DFT results

The Nᵢ-Cᵢ associate in diamond cubic silicon (charge 0, spin 1/2, about Cs symmetry, nucleus: Si with 1 N at 1.74 Å, 1 C at 1.84 Å and 3 Si at 2.32 to 2.50 Å, 1.84 Å from the atom with the most spin, mean of 2 alike) was studied in HSE06 (remark: the isotropic part lacks core polarization), where its isotropic HFCC of ²⁹Si equals 34.3 MHz and its silicon-29 dipolar hyperfine coupling constant (A∥ − A_iso)/2 equals -0.87 MHz.
Within r²SCAN on HSE06 geometries, the point defect Hᵢ in 4H-silicon carbide [P6₃mc] (4H polytype, charge 0, spin 1/2, about C3v symmetry, nucleus: Si with 4 C at 1.89 to 1.91 Å and 1 H at 1.94 Å, 1.94 Å from the atom with the most spin, mean of 3 alike) (remark: this charge is never the stable one; the isotropic part lacks core polarization) is found to have an isotropic HFCC of ²⁹Si of -32.6 MHz and a silicon-29 dipolar hyperfine coupling constant (A∥ − A_iso)/2 of 1.04 MHz.